First-principles data

r²SCAN+U predicts that the (100) CrKO7V2 surface (P2/c) (terminated by half a plane of K, with O beneath) has a moment within spheres of topmost atoms (Cr) of 2.37 μB.
DFT-r2SCAN predicts that the (010) GaGd3O6 surface (Cmc21) (terminated by 2 O, with O beneath) has a moment within spheres of topmost atoms (Gd) of 6.81 μB.
DFT-r2SCAN gives the (011) B4Mn2Ta surface (Immm) (terminated by half a plane of Ta, with Mn beneath) a moment within spheres of topmost atoms (Mn) of 3.21 μB.
r²SCAN+U predicts that a (110)-oriented surface of MnTiF6 (manganese(II) hexafluorotitanate) (Fm-3m) (terminated by 2 F, with MnTiF2 beneath) has a moment within spheres of topmost atoms (Mn) of 4.10 μB.
DFT-r2SCAN predicts that the (107) Ce2Ga10Ni surface (I4/mmm) (Ga-terminated, with 2 Ga beneath) has a moment within spheres of topmost atoms (Ce) of 1.00 μB.
r²SCAN+U predicts that the (01-15) surface of Ba2CoB6O12 (R-3) (ending in O over O and O) has a moment within spheres of topmost atoms (Co) of 2.55 μB.
r²SCAN+U predicts that the (100) surface of BaV3O8 (P21/m) (ending in 2 O over O) has a moment within spheres of topmost atoms (V) of 0.01 μB.
DFT-r2SCAN gives the (11-20) hexagonal barium vanadium sulfide surface (S-terminated, with BaVS beneath) a moment within spheres of topmost atoms (V) of 0.91 μB.
r²SCAN+rVV10 gives the (10-12) 1T-vanadium disulfide surface (S-terminated, with V beneath) a moment within spheres of topmost atoms (V) of 0.63 μB.
DFT-r2SCAN gives the (10-11) surface of Ni3In (P63/mmc) (ending in 2 Ni over NiIn) a moment within spheres of topmost atoms (Ni) of 0.61 μB.
DFT-r2SCAN predicts that the (100) surface of VCr2Ga (Ama2) (ending in half a plane of Cr over VCrGa, pattern: 1 of 2 that end so) has a moment within spheres of topmost atoms (Cr) of 3.46 μB and a moment within spheres of topmost atoms (V) of 1.94 μB.
DFT-r2SCAN predicts that the (100) surface of CoNiAl2 (P4/mmm) (ending in half a plane of Al over CoNi) has a moment within spheres of topmost atoms (Co) of 0.88 μB.